HSE06 gives ordered Ge₁.₅Si₃.₅C (space group No. 8) an electronic density of states near the Fermi level (within about 0.4 eV) of 0.022 states/eV per atom.
r²SCAN gives WPd2Ag (space group P4/mmm) an electronic density of states near the Fermi level (within about 0.4 eV) of 0.519 states/eV per atom.
r²SCAN predicts that a neutral titanium vacancy (V_Ti) (4-fold site) in Ti₄GaC₂ (space group No. 63) (42-atom simulation cell) has an electronic density of states near the Fermi level (within about 0.4 eV) of 0.509 states/eV per atom.
r²SCAN+D3(BJ)-ATM predicts that a rhodium-for-platinum substitution (Rh_Pt) in CuPtF₆ (space group No. 148) (1/4 substitution) has an electronic density of states near the Fermi level (within about 0.4 eV) of 0.344 states/eV per atom, a near-E_F spin polarization of -73.40 %, a net spin magnetic moment per cell of 4.998 μ_B and a largest single-site spin moment (m_max) of 0.859 μ_B.
PBEsol predicts that Ca2IrSi (space group R3m) has an electronic density of states near the Fermi level (within about 0.4 eV) of 0.733 states/eV per atom.
r²SCAN predicts that a neutral Y vacancy (site 2 of 2) in YIn3 (space group C2/m) (36-atom cell) has an electronic density of states near the Fermi level (within about 0.4 eV) of 0.420 states/eV per atom.
r²SCAN predicts that Sc₃ZrSb₂ (space group No. 115) has an electronic density of states near the Fermi level (within about 0.4 eV) of 0.786 states/eV per atom.
r²SCAN+SOC gives a boron-for-phosphorus substitution (B_P) (site 1 of 2) in La₄P₃F (space group No. 65) (1/12 substitution) an electronic density of states near the Fermi level (within about 0.4 eV) of 0.384 states/eV per atom.